First-principles data

amorphous InGaZnO4 (cooled at 270 K/ps), O atom (bonded to 1 In, 1 Ga and 1 Zn; 2.95 Å from the defect) at interstitial H (charge -1; as H on metal; nearest metals In at 1.7 Å, Zn at 3.0 Å, Ga at 3.2 Å, Zn at 3.4 Å and Zn at 3.5 Å) / LAK on r2SCAN geometries (remark: such values missed their lab check; a learned potential made the glass; usually not the lowest form at this charge) / quadrupole coupling C_Q of ¹⁷O: 3.25 MHz
amorphous indium gallium zinc oxide with an atomic ratio of In:Ga:Zn = 1:1:4, O atom (bonded to 2 In and 2 Zn at 1.95 to 2.31 Å), non-defective cell, melt-quench realization 1 / HSE06 on r2SCAN geometries (remark: such values missed their lab check; a learned potential made the glass) / quadrupole coupling C_Q of ¹⁷O: 2.82 MHz
amorphous In-Ga-Zn oxide (In:Ga:Zn = 3:1:2), O atom (bonded to 3 In and 1 Zn; 3.50 Å from the defect) at interstitial H (charge -1; as H on metal; nearest metals In at 1.8 Å, Zn at 1.8 Å, In at 2.8 Å, Zn at 2.8 Å and Zn at 3.0 Å) / HSE06 on r2SCAN geometries (remark: such values missed their lab check; a learned potential made the glass; usually not the lowest form at this charge; includes a lasting rearrangement of the glass) / quadrupole coupling C_Q of ¹⁷O: 1.53 MHz
amorphous indium gallium zinc oxide with an atomic ratio of In:Ga:Zn = 10:1:1, O atom (bonded to 3 In and 1 Zn at 2.08 to 2.52 Å), non-defective cell, melt-quench realization 3 / HSE06 on r2SCAN geometries (remark: such values missed their lab check; a learned potential made the glass) / quadrupole coupling C_Q of ¹⁷O: -2.75 MHz
amorphous ternary oxide containing gallium and zinc in a mole ratio of 5 to 1, O atom (bonded to 3 Ga at 1.91 to 1.95 Å), non-defective cell, melt-quench realization 1 / r2SCAN with semicore states (remark: such values missed their lab check; a learned potential made the glass; the sign means little, as η is near 1) / quadrupole coupling C_Q of ¹⁷O: 3.62 MHz
amorphous In-Ga-Zn oxide (In:Ga:Zn = 3:2:1), O atom (bonded to 1 In, 1 Ga and 1 Zn; 2.40 Å from the defect) at interstitial H (charge +1; as a hydroxyl; nearest metals Ga at 2.4 Å, Zn at 2.5 Å, Ga at 3.1 Å, In at 3.2 Å and Zn at 3.7 Å) / HSE06 on r2SCAN geometries (remark: such values missed their lab check; a learned potential made the glass) / quadrupole coupling C_Q of ¹⁷O: 3.31 MHz
amorphous indium gallium zinc oxide with an atomic ratio of In:Ga:Zn = 2:1:1, O atom (bonded to 2 In, 1 Ga and 1 Zn; to 1 In, 1 Ga and 1 Zn without the defect; 2.95 Å from the defect) at an O vacancy holding one H (charge -1; as H on metal; the missing O was bonded to 1 In, 1 Ga and 2 Zn; nearest metals In at 1.8 Å, Zn at 2.0 Å, Zn at 2.3 Å, Ga at 2.7 Å and Ga at 3.5 Å) / HSE06 on r2SCAN geometries (remark: such values missed their lab check; a learned potential made the glass; it may ionize in a larger cell; metals trap two of the electrons, and in HSE06 such forms are almost never as stable as charge +1) / quadrupole coupling C_Q of ¹⁷O: 3.05 MHz
amorphous Ga2O3, O atom (bonded to 3 Ga; 3.80 Å from the defect) at an O vacancy (charge +2; the missing O was bonded to 3 Ga; nearest metals Ga at 2.4 Å, Ga at 2.4 Å, Ga at 3.0 Å, Ga at 3.2 Å and Ga at 3.5 Å) / LAK on r2SCAN geometries (remark: such values missed their lab check; a learned potential made the glass; includes a lasting rearrangement of the glass) / quadrupole coupling C_Q of ¹⁷O: 5.26 MHz
amorphous indium gallium zinc oxide with an atomic ratio of In:Ga:Zn = 2:1:2, O atom (bonded to 2 In and 2 Zn; 2.48 Å from the defect) at an O vacancy (charge +2; the missing O was bonded to 3 In; nearest metals In at 2.5 Å, In at 2.5 Å, In at 2.5 Å, In at 3.3 Å and Zn at 3.4 Å) / r²SCAN (remark: such values missed their lab check; a learned potential made the glass; includes a lasting rearrangement of the glass) / quadrupole coupling C_Q of ¹⁷O: -1.66 MHz / field-gradient asymmetry η: 0.62
amorphous indium gallium zinc oxide with an atomic ratio of In:Ga:Zn = 1:2:1, O atom (bonded to 1 In, 1 Ga and 1 Zn at 1.83 to 2.19 Å), non-defective cell, melt-quench realization 2 / LAK on r2SCAN geometries (remark: such values missed their lab check; a learned potential made the glass) / quadrupole coupling C_Q of ¹⁷O: 3.36 MHz
amorphous indium gallium zinc oxide with an atomic ratio of In:Ga:Zn = 4:1:1, O atom (bonded to 2 In and 1 Ga; to 2 In, 1 Ga and 1 Zn without the defect; 2.47 Å from the defect) at an O vacancy holding two H (charge +2; as one H on metal and a hydroxyl; the missing O was bonded to 3 In and 1 Ga; nearest metals In at 2.2 Å, In at 2.2 Å, In at 2.3 Å, Ga at 2.4 Å and In at 3.1 Å) / LAK on r2SCAN geometries (remark: such values missed their lab check; a learned potential made the glass) / quadrupole coupling C_Q of ¹⁷O: 4.51 MHz
amorphous In-Zn oxide (In:Zn = 1:3), O atom (bonded to 1 In and 3 Zn; to 1 In and 2 Zn without the defect; 3.77 Å from the defect) at interstitial H (charge -1; as a hydroxyl; nearest metals Zn at 2.4 Å, Zn at 2.4 Å, In at 2.5 Å, In at 2.6 Å and Zn at 3.4 Å) / HSE06 on r2SCAN geometries (remark: such values missed their lab check; a learned potential made the glass; it may ionize in a larger cell; metals trap two of the electrons, and in HSE06 such forms are almost never as stable as charge +1) / quadrupole coupling C_Q of ¹⁷O: -2.25 MHz
amorphous In-Zn oxide (In:Zn = 2:1), O atom (bonded to 2 In and 1 Zn; 3.89 Å from the defect) at an O vacancy holding one H (charge +1; as H on metal; the missing O was bonded to 3 In; nearest metals In at 2.0 Å, In at 2.1 Å, In at 2.8 Å, In at 3.3 Å and In at 3.7 Å) / LAK on r2SCAN geometries (remark: such values missed their lab check; a learned potential made the glass) / quadrupole coupling C_Q of ¹⁷O: -3.35 MHz
amorphous ternary oxide containing indium and zinc in a mole ratio of 1 to 1, O atom (bonded to 2 In and 1 Zn; 3.55 Å from the defect) at an O vacancy holding one H (charge +1; as H on metal; the missing O was bonded to 3 In and 1 Zn; nearest metals Zn at 2.0 Å, In at 2.2 Å, In at 2.2 Å, In at 2.7 Å and Zn at 3.3 Å) / HSE06 on r2SCAN geometries (remark: such values missed their lab check; a learned potential made the glass; the sign means little, as η is near 1) / quadrupole coupling C_Q of ¹⁷O: 3.88 MHz
amorphous ternary oxide containing indium and zinc in a mole ratio of 1 to 2, O atom (bonded to 2 In and 2 Zn; to 3 In and 2 Zn without the defect; 3.39 Å from the defect) at an O vacancy holding two H (charge 0; as two H on metals; the missing O was bonded to 4 In; nearest metals In at 2.3 Å, In at 2.6 Å, In at 2.6 Å, In at 2.8 Å and Zn at 3.0 Å) / HSE06 on r2SCAN geometries (remark: such values missed their lab check; a learned potential made the glass) / quadrupole coupling C_Q of ¹⁷O: 1.40 MHz
amorphous ternary oxide containing indium and gallium in a mole ratio of 1 to 5, O atom (bonded to 3 Ga; 3.99 Å from the defect) at an O vacancy holding one H (charge -1; as H on metal; the missing O was bonded to 3 Ga; nearest metals Ga at 1.8 Å, Ga at 1.9 Å, Ga at 2.2 Å, Ga at 3.3 Å and Ga at 3.9 Å) / HSE06 on r2SCAN geometries (remark: such values missed their lab check; a learned potential made the glass; metals trap two of the electrons, and in HSE06 such forms are almost never as stable as charge +1) / quadrupole coupling C_Q of ¹⁷O: 5.27 MHz
amorphous indium gallium zinc oxide with an atomic ratio of In:Ga:Zn = 1:1:2, O atom (bonded to 1 In, 1 Ga and 1 Zn; 2.84 Å from the defect) at interstitial H (charge -1; as a hydroxyl; nearest metals Zn at 2.3 Å, Zn at 2.3 Å, Ga at 2.5 Å, Ga at 2.8 Å and In at 3.0 Å) / HSE06 on r2SCAN geometries (remark: such values missed their lab check; a learned potential made the glass; metals trap two of the electrons, and in HSE06 such forms are almost never as stable as charge +1) / quadrupole coupling C_Q of ¹⁷O: 4.90 MHz
In2O3 (amorphous), O atom (bonded to 3 In; to 4 In without the defect; 3.07 Å from the defect) at an O vacancy holding one H (charge -1; as H on metal; the missing O was bonded to 3 In; nearest metals In at 2.1 Å, In at 2.4 Å, In at 2.5 Å, In at 3.2 Å and In at 3.6 Å) / r²SCAN (remark: such values missed their lab check; a learned potential made the glass; it may ionize in a larger cell; metals trap two of the electrons, and in HSE06 such forms are almost never as stable as charge +1; includes a lasting rearrangement of the glass) / quadrupole coupling C_Q of ¹⁷O: 5.50 MHz / field-gradient asymmetry η: 0.83
amorphous In-Ga oxide (In:Ga = 1:1), O atom (neighbours Ga at 1.84 Å (which has 4 O), Ga at 1.88 Å (5 O), In at 2.24 Å (5 O); 3.86 Å from the defect) at an O vacancy (charge +2; the missing O was bonded to 2 In and 1 Ga; nearest metals In at 2.1 Å, In at 2.7 Å, Ga at 3.0 Å, Ga at 3.1 Å and Ga at 3.2 Å) / HSE06 on r2SCAN geometries (remark: such values missed their lab check; a learned potential made the glass; includes a lasting rearrangement of the glass) / quadrupole coupling C_Q of ¹⁷O: -3.88 MHz / field-gradient asymmetry η: 0.64
amorphous indium gallium zinc oxide with an atomic ratio of In:Ga:Zn = 2:2:1, O atom (bonded to 1 In, 1 Ga and 1 Zn at 1.84 to 2.08 Å), non-defective cell, melt-quench realization 1 / r²SCAN (remark: such values missed their lab check; a learned potential made the glass) / quadrupole coupling C_Q of ¹⁷O: 4.79 MHz / field-gradient asymmetry η: 0.40
amorphous In-Ga-Zn oxide (In:Ga:Zn = 1:3:2), O atom (bonded to 1 In and 2 Ga at 1.84 to 2.13 Å), defect-free, quenched sample 4 / r2SCAN with semicore states (remark: such values missed their lab check; a learned potential made the glass) / quadrupole coupling C_Q of ¹⁷O: 5.28 MHz
amorphous ternary oxide containing indium and gallium in a mole ratio of 2 to 1, O atom (bonded to 1 In and 2 Ga; 2.46 Å from the defect) at interstitial H (charge -1; as H on metal; nearest metals Ga at 1.8 Å, In at 1.8 Å, In at 2.9 Å, Ga at 3.0 Å and Ga at 3.3 Å) / r²SCAN (remark: such values missed their lab check; a learned potential made the glass; usually not the lowest form at this charge) / quadrupole coupling C_Q of ¹⁷O: 2.50 MHz / field-gradient asymmetry η: 0.58
amorphous indium gallium zinc oxide with an atomic ratio of In:Ga:Zn = 5:1:3, O atom (bonded to 2 In, 1 Ga and 1 Zn at 1.84 to 2.21 Å), non-defective cell, melt-quench realization 1 / r2SCAN with semicore states (remark: such values missed their lab check; a learned potential made the glass) / quadrupole coupling C_Q of ¹⁷O: -2.44 MHz
amorphous In-Ga oxide (In:Ga = 1:2), O atom (bonded to 1 In and 2 Ga at 1.80 to 2.11 Å), defect-free, quenched sample 2 / r²SCAN (remark: such values missed their lab check; a learned potential made the glass) / quadrupole coupling C_Q of ¹⁷O: -4.21 MHz / field-gradient asymmetry η: 0.82
amorphous In-Zn oxide (In:Zn = 5:1), O atom (bonded to 3 In and 1 Zn at 2.04 to 2.17 Å), defect-free, quenched sample 1 / LAK on r2SCAN geometries (remark: such values missed their lab check; a learned potential made the glass) / quadrupole coupling C_Q of ¹⁷O: 1.71 MHz